Mo(110)/TaN(001)/Mo(110) stack (bcc Mo, 4 atomic planes of rocksalt TaN), films in order from the bottom, supercell of 7/5/7 surface cells, strained ≤ 0.9% to match, close-packed rows of each film at 9° then 9° to those of the film below | LAK + Landauer transport (remark: the same calculation in r2SCAN missed its lab check on sharp joins of pure metals; an idealized interface) | specific resistance 5.52 fΩ m² | mean electron reflection probability 86.0 % | Landauer conductance per area 0.1558 ×10¹⁵ S/m²
the gas-phase ligand exchange Zn(CH3)2 + SiH2Cl2 → Zn(CH3)Cl + SiH2ClCH3 | PBE0-D3(BJ)//ωB97X-D3(BJ) (remark: not checked against measurements) | reaction enthalpy at 298 K -71.6 kJ/mol
4H-SiC in P63mc, Ti on Si's site next to a vacancy of C, on the hexagonal site of C and the quasi-cubic site of Si, net spin 0 μB at charge +2 and 1 μB at charge +1 | HISS (remark: such barriers missed their lab check, and real ones can be far lower) | Marcus capture barrier (electron capture at charge +2) 2.40 eV | classical capture barrier from the configuration-coordinate curves (hole capture at charge +1) 0.25 eV | Marcus capture barrier (hole capture at charge +1) 0.25 eV
zinc-blende Si0.5Ge0.5, W_Si center, ordered compound, not a random alloy, M_tot(q = 0) = 2 μB, M_tot(q = -1) = 1 μB | hybrid DFT (HSE06) (remark: the same atoms are lower as another defect; the spin is unsure; such barriers missed their lab check, and real ones can be far lower) | classical capture barrier from the configuration-coordinate curves (electron capture at charge 0) 0.00 eV | Marcus capture barrier (electron capture at charge 0) 0.00 eV
reduced-density amorphous InGaZnO4 (ρ = 5.53 g cm⁻³), O atom (neighbours Ga at 1.92 Å (which has 3 O), Zn at 1.99 Å (4 O), Zn at 2.13 Å (4 O), In at 2.25 Å (4 O); 2.93 Å from the defect) at an O vacancy holding one H (charge 0; as H on metal; the missing O was bonded to 2 In and 1 Ga; nearest metals Ga at 1.7 Å, In at 2.6 Å, Ga at 2.9 Å, Zn at 3.2 Å and Ga at 3.5 Å) | LAK on r2SCAN geometries (remark: a learned potential made the glass; it may ionize in a larger cell; this form is never the stable one in HSE06) | net s spin on the atom (in its PAW sphere) 0.012 electrons | net p spin on the atom (in its PAW sphere) 0.058 electrons
sinoite (disilicon dinitride oxide), Al_i center, lowest-energy structure on the migration pathway | DFT (PBEsol) (remark: not checked against measurements) | relaxation volume (charge +1, Fermi level at the valence band top) 8.8 Å³ | relaxation volume (charge +1, Fermi level at the conduction band bottom) 19.2 Å³
Si-terminated (112) slab of tetragonal WSi2 with Ni substituted at one Si site 4.4 Å below the surface | rev-vdW-DF2 | height of Ni above the clean surface's top atoms -4.36 Å | displacement of Ni from the lattice site 0.07 Å | distance from Ni to the nearest Si 2.49 Å | distance from Ni to the nearest W 2.64 Å | Bader charge of Ni -0.30 e | largest displacement of a host atom 0.45 Å
reaction RuO(cymene)* → Ru(cymene)* + O* on Ru(10-15), cymene: p-cymene | r2SCAN+rVV10//rev-vdW-DF2 (remark: the same calculation in rev-vdW-DF2 missed its lab check; a bond is so stretched that an adsorbate may be little more than its pieces; the barrier may be far too high, as the path may not begin at the reactant's lowest pose) | activation barrier from the adsorbed reactant 0.54 eV
monoclinic hafnium(IV) oxide, Ba_Hf center, spin-polarized, total moment 1 μB at charge state +1 and 0 μB at charge state 0 | HISS | mass-weighted displacement ΔQ between the charge states (+1/0) 2.99 amu^½ Å | largest displacement of an atom between the charge states (+1/0) 0.29 Å
amorphous In-Ga-Zn-O (In:Ga:Zn = 2:1:1), O atom (bonded to 2 Ga and 1 Zn at 1.89 to 1.93 Å), non-defective cell, melt-quench realization 6 | LAK on r2SCAN geometries (remark: such values missed their lab check; a learned potential made the glass) | quadrupole coupling C_Q of ¹⁷O 4.57 MHz
Al(C2H5)2Cp adsorbed on Al/Co-terminated CoAl(110) | r2SCAN+rVV10//rev-vdW-DF2 (remark: the same calculation in rev-vdW-DF2 missed its lab check; the slab's lower magnetic state isn't used) | formation energy (against Al(C2H5)2Cp(g)) -3.60 eV | formation energy (against Al(s), CH4(g) and H2(g)) 6.06 eV
Ge–O bond cleavage in Ge(OH)3-OSiH3 (a cluster model of SiGe oxide) by aqueous HF2⁻, associative attack at 1 molar etchant, with 3 more water molecules included explicitly | ωB97M-V/SMD//B3LYP-D4 (remark: this method missed its lab check) | Gibbs energy of the reactant complex relative to the separated reactants (25 °C) 11.7 kJ/mol | Gibbs energy of the first transition state relative to the separated reactants (Ge-F forms, 25 °C) 24.6 kJ/mol | Gibbs energy of the intermediate relative to the separated reactants (adduct, 25 °C) 4.1 kJ/mol | Gibbs energy of the second transition state relative to the separated reactants (Ge-O breaks and H transfer, 25 °C) 33.1 kJ/mol | Gibbs energy of the product complex relative to the separated reactants (25 °C) -10.6 kJ/mol
POF3 adsorbed on the Rh(211) surface | detailed balance with unit sticking on optB88-vdW//rev-vdW-DF2 (remark: the same calculation in rev-vdW-DF2 missed its lab check on binding energies; some starts fell apart, so it may be short-lived) | log10 of the desorption rate constant in s⁻¹ (200 °C) 7.6 | log10 of the desorption rate constant in s⁻¹ (300 °C) 9.2 | log10 of the desorption rate constant in s⁻¹ (400 °C) 10.2
amorphous Ga-Zn oxide (Ga:Zn = 1:2), Zn atom (with a share of the trapped electrons; neighbours O at 1.95 and 2.09 Å; nearest metal Ga at 2.49 Å; 1.45 Å from the defect) at an O vacancy (charge 0; the missing O was bonded to 1 Ga and 2 Zn; nearest metals Zn at 1.4 Å, Ga at 1.5 Å, Zn at 2.2 Å, Ga at 3.2 Å and Ga at 3.5 Å) | r2SCAN ΔSCF (remark: not checked against measurements; a learned potential made the glass) | core-level Zn 2p binding-energy shift (relative to its element's mean in the defect-free film) 0.37 eV
WCl5 on the 2×1 reconstructed Si(100) surface terminated by one Cl per dimer atom, adsorbed without dissociation, 0.85/nm² | RPBE-D3//r2SCAN+rVV10 (remark: not checked against measurements) | adsorption energy (negative if bound) -0.38 eV
gaseous CH3CH(CH3)CH3, partial pressure 10 Pa in 100 Pa of N2 | unimolecular rate theory on PBE0-D3(BJ) (remark: the same calculation in ωB97M-V missed its lab check on main-group rates; faster routes may be missing) | log10 of an upper bound on the total one-step unimolecular decomposition rate in s⁻¹ (100 °C) -29.6 | log10 of an upper bound on the total one-step unimolecular decomposition rate in s⁻¹ (200 °C) -19.1 | log10 of an upper bound on the total one-step unimolecular decomposition rate in s⁻¹ (300 °C) -12.3 | log10 of an upper bound on the total one-step unimolecular decomposition rate in s⁻¹ (400 °C) -7.5 | temperature at which an upper bound on the total one-step unimolecular decomposition rate reaches 0.01 s⁻¹ 575 °C
La_Hf + V_O complex at the (010)-plane 180° domain wall in Pca2₁ orthorhombic HfO2, same tetragonal distortion in both domains, no polar-layer offset, q = +1, complex at nonpolar parent coordinates (0, 0, 0) and (-0.25, -0.25, 0.25), 3-coordinate O site, 53 Å² of DW per complex, DW motion without O leaving its cation tetrahedron | r2SCAN+rVV10 (remark: not checked against measurements) | barrier for the same area of wall without the defect 0.264 eV
Rh(C2H4)Cl2(ads) on RhAl(110) with Al/Rh termination | r2SCAN+rVV10//rev-vdW-DF2 (remark: the same calculation in rev-vdW-DF2 missed its lab check; some starts fell apart, so it may be short-lived) | formation energy (against Rh(s), CH4(g), HCl(g) and H2(g)) -0.13 eV
gas-phase dissociative electron attachment e⁻ + GeMe3(NSi2H6) → GeMe2(NSi2H6)⁻ + CH3 | r2SCAN-D4//ωB97X-D3(BJ) (remark: not checked against measurements) | thermochemical threshold energy at 0 K 1.28 eV
Ru4 cluster on a (101)-oriented α-cristobalite SiO2 substrate with an areal density of 4.9 Si-CH3/nm², lowest-energy structure found, unreacted with the surface | r2SCAN+rVV10 (remark: this method missed its lab check; rests on an intact structure that is metastable against reacting with the surface) | binding energy per atom against isolated adatoms (positive if bound) 2.16 eV | energy to detach one atom as an isolated adatom 3.28 eV | energy per atom relative to the bulk metal 3.71 eV | binding energy per atom against free atoms (positive if bound) 2.96 eV | energy to split into adsorbed clusters of 2 and 2 atoms 4.70 eV
amorphous In-Ga-Zn-O (In:Ga:Zn = 3:1:2), In atom (bonded to 6 O at 2.12 to 2.30 Å), non-defective cell, melt-quench realization 4 | LAK on r2SCAN geometries (remark: such values missed their lab check, which had only other elements; a learned potential made the glass) | quadrupole coupling C_Q of ¹¹⁵In -75 MHz
a-Si3N4 with an areal density of 4.3 per nm² for NH2 and 4.3 per nm² for NH, HfI4 adsorbed on a full inhibitor layer of butanal (bound by butanal → C4H8O*; 0.9 per nm²), slab cell with a surface area of 1.16 nm² | transition-state theory on HSE06-D3(BJ)//r2SCAN+rVV10 (remark: not checked against measurements; one patch of a glass that a learned potential made; the slab has a lower form; with estimated vibrations) | Arrhenius activation energy of molecular desorption (250 °C) 2.36 eV | log10 of the rate constant of molecular desorption in s⁻¹ (150 °C) -8.8 | log10 of the rate constant of molecular desorption in s⁻¹ (250 °C) -3.4 | log10 of the rate constant of molecular desorption in s⁻¹ (350 °C) 0.2
nitrogen atom replacing tungsten in a free-standing WSi2N4 monolayer | dielectric-dependent range-separated hybrid r2SCAN (remark: such values missed their lab check) | transition level above valence band (+1/0) 0.62 eV | transition level below conduction band (+1/0) 2.64 eV | transition level relative to the vacuum level (+1/0) -5.17 eV | transition level above valence band (0/-1) 1.61 eV | transition level below conduction band (0/-1) 1.65 eV | transition level relative to the vacuum level (0/-1) -4.19 eV
gas-phase reaction Al(CH3CH(CH2)CH3)2(EtCp) → Al(CH3CH(CH2)CH3)(EtCp) + CH3CH(CH2)CH3 | a collision-limit estimate on ωB97M-V//PBE0-D3(BJ) with Lindemann falloff (remark: not checked against measurements) | log10 of an upper bound on the rate constant in s⁻¹ (300 °C, in 100 Pa of N2) -8.5
clean Pt(111), Cl atom (bonded to 3 Pt of the surface) of the adsorbed product of the step MoO2Cl2 → MoO2Cl* + Cl*, coverage 0.94 × 10¹⁴ cm⁻² | r2SCAN on r2SCAN+rVV10 geometries (remark: the program warned about the relaxation's electronic state; the product may have lower forms) | Bader charge of Cl (ground state) -0.29 e | Bader charge of Cl (with the core hole, counting its charge) 0.04 e | adsorbate's gain of Bader electrons with the core hole (which overstates the charge transfer) 0.70
Si36N22C28H54 model of a-SiCN:H at 39 at% H, one N2 molecule, at one cell's bottleneck, in a ring of 12 Si, 5 C and 7 N atoms, centred 1.42 Å from the nearest atom of the undisturbed glass, closest contact N to H 2.06 Å, at the transition state | r2SCAN+rVV10 (remark: the glass is a bond-switching model) | Bader charge of the molecule -0.05 e | bond length in the molecule 1.112 Å | largest displacement of an atom of the glass 1.19 Å | strain energy of the glass 0.76 eV
TiO2 (anatase, 8 f.u.) with Nd on 1 of the Ti sites and F on 1 of the O sites, lowest-energy config. found, stress = 0, SG Cm | r2SCAN+rVV10 (remark: not checked against measurements; its symmetry isn't settled; 4f levels left out) | share of O in the valence band edge 0.95 | share of Ti in the conduction band edge 0.98
corundum-type gallium sesquioxide, Sb_Ga center, best-case growth conditions for incorporation, μ_Sb = 0 eV and μ_Ga = -1.56 eV with the elemental standard states as zero | r2SCAN with HSE06 band edges (remark: not checked against measurements) | formation energy with Fermi level at valence band top (charge +2) -5.00 eV | formation energy with Fermi level at valence band top (charge 0) 2.77 eV | formation energy with Fermi level in mid gap -0.37 eV
Si32P4O74 supercell representing PSG with Si/P = 8, one H2O molecule, lowest-energy interstitial site of one cell, centre 2.42 Å from the nearest pristine host atom, shortest contact with the host H···O 1.67 Å, static configuration | r2SCAN+rVV10 (remark: the glass is a bond-switching model) | harmonic wavenumber of the guest with the glass held still (highest mode) 3820 cm-1 | harmonic wavenumber of the guest with the glass held still (2nd highest mode) 3450 cm-1 | harmonic wavenumber of the guest with the glass held still (3rd highest mode) 1610 cm-1 | harmonic wavenumber of the guest with the glass held still (4th highest mode) 700 cm-1 | harmonic wavenumber of the guest with the glass held still (5th highest mode) 460 cm-1 | harmonic wavenumber of the guest with the glass held still (6th highest mode) 400 cm-1
amorphous In-Ga-Zn-O (In:Ga:Zn = 2:3:1), O atom (bonded to 1 In and 2 Ga at 1.85 to 2.17 Å), non-defective cell, melt-quench realization 2 | HSE06 on r2SCAN geometries (remark: such values missed their lab check; a learned potential made the glass) | quadrupole coupling C_Q of ¹⁷O 5.52 MHz
Co/Si-terminated CoSi(100) slab with Mg substituted for one of its top-layer Si atoms | rev-vdW-DF2 (remark: this method missed its lab check on pure metals) | segregation energy (from the like site 4.4 Å deep, negative if this site is favored) -0.62 eV
polar orthorhombic (Pca21) ZrO2 with Ce on 6.25% of the cation sites, (001) film at 0% biaxial strain, one quasi-random Zr30Ce2O64 cell, uniform polarization reversal with the polar and spacer layers swapping roles | r2SCAN+rVV10 | mean travel of the anions relative to the cations 0.556 Å | effective charge of an anion over its travel -1.96 e